Computed values

corundum (Al$_2$O$_3$), Mg-Zn pair ($\mathrm{Mg_{Al}}$–$\mathrm{Zn_{Al}}$) by PBE0 → binding energy E$_b$ (($\mathrm{Mg_{Al}}$–$\mathrm{Zn_{Al}}$)$^{+}$ formed from $\mathrm{Mg_{Al}}^{0}$ + $\mathrm{Zn_{Al}}^{+}$, positive if bound) 0.28 eV, binding energy E$_b$ (($\mathrm{Mg_{Al}}$–$\mathrm{Zn_{Al}}$)$^{0}$ formed from $\mathrm{Mg_{Al}}^{0}$ + $\mathrm{Zn_{Al}}^{0}$, positive if bound) 0.41 eV, binding energy E$_b$ (($\mathrm{Mg_{Al}}$–$\mathrm{Zn_{Al}}$)$^{-}$ formed from $\mathrm{Mg_{Al}}^{-}$ + $\mathrm{Zn_{Al}}^{0}$, positive if bound) 0.18 eV, binding energy E$_b$ (($\mathrm{Mg_{Al}}$–$\mathrm{Zn_{Al}}$)$^{2-}$ formed from $\mathrm{Mg_{Al}}^{-}$ + $\mathrm{Zn_{Al}}^{-}$, positive if bound) -0.46 eV
β-Si$_3$N$_4$ [P6$_3$/m], O-P pair ($\mathrm{O_{N}}$–$\mathrm{P_{Si}}$) by DFT-HSE06 (remark: the host may rearrange around O_N(0)) → binding energy E$_b$ (neutral pair from neutral constituents, positive if bound) 3.98 eV
hexagonal GeO$_2$, N-Y pair ($\mathrm{N_{O}}$–$\mathrm{Y_{Ge}}$) by PBE0 (remark: N_O–Y_Ge can rearrange into a lower defect; the host may rearrange around N_O–Y_Ge(+2); the host may rearrange around N_O(+2); Y_Ge can rearrange into a lower defect) → binding energy E$_b$ (($\mathrm{N_{O}}$–$\mathrm{Y_{Ge}}$)$^{2+}$ formed from $\mathrm{N_{O}}^{2+}$ + $\mathrm{Y_{Ge}}^{0}$, positive if bound) 3.46 eV
ferroelectric orthorhombic HfO$_2$, F-Ti pair ($\mathrm{F_{O}}$–$\mathrm{Ti_{Hf}}$) by DFT-r2SCAN → binding energy E$_b$ (($\mathrm{F_{O}}$–$\mathrm{Ti_{Hf}}$)$^{2+}$ formed from $\mathrm{F_{O}}^{+}$ + $\mathrm{Ti_{Hf}}^{+}$, positive if bound) 0.13 eV, binding energy E$_b$ (($\mathrm{F_{O}}$–$\mathrm{Ti_{Hf}}$)$^{+}$ formed from $\mathrm{F_{O}}^{+}$ + $\mathrm{Ti_{Hf}}^{0}$, positive if bound) 0.17 eV, binding energy E$_b$ (($\mathrm{F_{O}}$–$\mathrm{Ti_{Hf}}$)$^{0}$ formed from $\mathrm{F_{O}}^{+}$ + $\mathrm{Ti_{Hf}}^{-}$, positive if bound) 0.52 eV, binding energy E$_b$ (($\mathrm{F_{O}}$–$\mathrm{Ti_{Hf}}$)$^{-}$ formed from $\mathrm{F_{O}}^{+}$ + $\mathrm{Ti_{Hf}}^{2-}$, positive if bound) 0.81 eV
3C-SiC [F-43m], O on C's site next to interstitial H by DFT-HSE06 → binding energy E$_b$ (E$_F$ at the VBM, positive if bound) -0.81 eV, binding energy E$_b$ (E$_F$ at midgap, positive if bound) 0.55 eV, binding energy E$_b$ (E$_F$ at the CBM, positive if bound) 1.45 eV, binding energy E$_b$ (neutral pair from neutral constituents, positive if bound) 2.42 eV
HfSiO$_4$ [I4$_1$/amd], vacancy-H pair ($\mathrm{V_{O}}$–$\mathrm{H_{i}}$) by PBE0 → binding energy E$_b$ (($\mathrm{V_{O}}$–$\mathrm{H_{i}}$)$^{3+}$ formed from $\mathrm{V_{O}}^{2+}$ + $\mathrm{H_{i}}^{+}$, positive if bound) -0.15 eV, binding energy E$_b$ (($\mathrm{V_{O}}$–$\mathrm{H_{i}}$)$^{-}$ formed from $\mathrm{V_{O}}^{0}$ + $\mathrm{H_{i}}^{-}$, positive if bound) 0.46 eV, binding energy E$_b$ (($\mathrm{V_{O}}$–$\mathrm{H_{i}}$)$^{2-}$ formed from $\mathrm{V_{O}}^{-}$ + $\mathrm{H_{i}}^{-}$, positive if bound) 0.84 eV, binding energy E$_b$ (($\mathrm{V_{O}}$–$\mathrm{H_{i}}$)$^{3-}$ formed from $\mathrm{V_{O}}^{2-}$ + $\mathrm{H_{i}}^{-}$, positive if bound) 0.61 eV
Si, Pt-O pair ($\mathrm{Pt_{Si}}$–$\mathrm{O_{i}}$) by DFT-r2SCAN → binding energy E$_b$ (($\mathrm{Pt_{Si}}$–$\mathrm{O_{i}}$)$^{+}$ formed from $\mathrm{Pt_{Si}}^{+}$ + $\mathrm{O_{i}}^{0}$, positive if bound) 0.31 eV, binding energy E$_b$ (($\mathrm{Pt_{Si}}$–$\mathrm{O_{i}}$)$^{0}$ formed from $\mathrm{Pt_{Si}}^{0}$ + $\mathrm{O_{i}}^{0}$, positive if bound) 0.58 eV, binding energy E$_b$ (($\mathrm{Pt_{Si}}$–$\mathrm{O_{i}}$)$^{-}$ formed from $\mathrm{Pt_{Si}}^{-}$ + $\mathrm{O_{i}}^{0}$, positive if bound) 0.50 eV
monoclinic ZrO2 [P21/c], Si on Zr's site next to interstitial H by DFT-HSE06 → binding energy E$_b$ (Fermi level at the host's own trapped hole's level, positive if bound) 0.17 eV, binding energy E$_b$ (E$_F$ at midgap, positive if bound) 0.76 eV, binding energy E$_b$ (neutral pair from neutral constituents, positive if bound) 1.07 eV